DFT results

GLLB-SC predicts that CdB2O4 in I4/m, No. 87 (-1.2% uniaxial strain parallel to [001]) has a computed band-gap energy of 4.95 eV.
WC gives Zn4Ag3CuLi in Imm2, No. 44 (+1.5% biaxial strain parallel to (010)) a computed band-gap energy of 0.00 eV.
DSH gives Ag3KCs2O6 in C2/m, No. 12 a computed band-gap energy of 3.14 eV.
hybrid DFT (HSE06) gives Mg2Zr3O8 in C2/m a computed band-gap energy of 5.45 eV.
hybrid DFT (HSE06) predicts that Cs2TeAt6 in I4/mmm has a computed band-gap energy of 1.48 eV.
hybrid DFT (HSE06) gives Al2Ga2BaO7 in R32, No. 155 a computed band-gap energy of 4.42 eV.
DD-r²SCANH gives Ca6W2N6O in R-3 (at 9 GPa) a computed band-gap energy of 2.29 eV.
PBE0 predicts that KRhSe2 in R-3m has a computed band-gap energy of 2.29 eV.
DFT-PBEsol predicts that K2SrCd2Te4 in C2/m (-1.6% biaxial strain in the (010) plane) has a computed band-gap energy of 1.15 eV.
hybrid DFT (HSE06) predicts that Zn2Sb2O7 in C2/m, No. 12 (+1.2% uniaxial strain parallel to [001]) has a computed band-gap energy of 3.46 eV.
GAM predicts that V2NiCoSb4 in P-3m1, No. 164 has a computed band-gap energy of 0.00 eV.
hybrid DFT (HSE06) predicts that PbCd4Te5 in I4/mmm has a computed band-gap energy of 0.00 eV.
Hartree-Fock predicts that Pt2SnGeSe2 in P21 (-4.5% biaxial strain in the (001) plane) has a computed band-gap energy of 6.03 eV.
DFT (r2SCAN) gives ZnSiSb2 in Pna21 a computed band-gap energy of 0.63 eV.
vdW-DF predicts that Sn2TiS6 in P-31m, No. 162 (remark: doubtful: the gap is so narrow that the bands may be crossed or inverted) has a computed band-gap energy of 0.02 eV.
evGW0@r²SCAN gives Ge2Se5 in C2/m a computed band-gap energy of 1.57 eV.
hybrid DFT (HSE06) gives GaPu in I4/mmm, No. 139 a computed band-gap energy of 0.00 eV.
r²SCANh predicts that gahnite (Al2ZnO4) (+2.4% biaxial strain parallel to (111)) has a computed band-gap energy of 5.18 eV.
DD-PBE0 predicts that TiHfCa3O7 in I4mm, No. 107 (under 4 GPa pressure) has a computed band-gap energy of 3.63 eV.
hybrid DFT (HSE06) gives Mg2Cd5Se7 in R3m, No. 160 a computed band-gap energy of 1.83 eV.
r²SCANh predicts that cubic CaSiO3 perovskite in Pm-3m (-2.25% biaxial strain in the (001) plane) has a computed band-gap energy of 6.16 eV.
rev-vdW-DF2 predicts that Hg3ZnP8 in C2/m, No. 12 (+1.5% biaxial strain parallel to (100), zero out-of-plane strain) has a computed band-gap energy of 0.00 eV.
r²SCANh gives cinnabar (HgS) in P3221 (+1.5% biaxial strain in the (11-20) plane, other dimensions held) a computed band-gap energy of 2.60 eV. In experiments on unstrained HgS (red HgS, P3121), the band gap is 2.1 eV.
LAK predicts that RhIr3LaCa in R-3m, No. 166 has a computed band-gap energy of 0.00 eV.
BLYP gives YO3 in Cmcm, No. 63 a computed band-gap energy of 0.00 eV.
N12 predicts that GaTi2C in R3m, No. 160 has a computed band-gap energy of 0.00 eV.
HISS gives CeIrGa3 in I4mm a computed band-gap energy of 0.00 eV.
TASK predicts that PbInTlCaCl6 in R3, No. 146 has a computed band-gap energy of 5.33 eV.
hybrid DFT (HSE06) predicts that IrSr2H5 in I4mm, No. 107 has a computed band-gap energy of 1.19 eV.
DFT (LDA) predicts that AlHg2NaS4 in I-42m, No. 121 has a computed band-gap energy of 0.88 eV.
rVV10 predicts that CuBaTe2 in P4/nmm, No. 129 has a computed band-gap energy of 0.00 eV.
DFT (LDA) predicts that Sr2ScAuO6 in Fm-3m (at 3 GPa) has a computed band-gap energy of 1.69 eV.